With rev-vdW-DF2//r2SCAN+rVV10, we obtain for the etch step (*Si)GeCl3 + Cl(g) → *Si• + GeCl4(g) (Cl• breaking the last Ge-Si back bond, from the Ge side) on Si(111):H with one H per top Si (1.15 nm² surface cell) (remark: not checked against measurements; without the halogen atom's spin-orbit coupling) a ΔE_ads before reaction (negative if bound) of -0.39 eV and an energy of reaction between the separated reactants and the separated products of -0.84 eV.
With r2SCAN+rVV10, we obtain for the reaction O-GaMe2* + H → O-GaMe(CH2)* + H2 (hydrogen abstraction by a radical; following O-H* + GaMe3 → O-GaMe2* + CH4; the grafted Ga is bonded to one O and one OH of the surface) on hydroxylated α-cristobalite SiO₂(101) (single silanols, 4.9 OH/nm²) (1.63 nm² supercell) (remark: not checked against measurements; no other adsorption site was searched) a ΔE_ads of the pre-reaction complex (negative when bound) of -0.02 eV.